| compound | case | functional | electronic density of states near the Fermi level (within about 0.4 eV) [states/eV per atom] |
|---|---|---|---|
| Cr3Si-type PtTi3 | Cd-on-Ti substitution, x_Cd = 4.17% | TASK | 0.994 |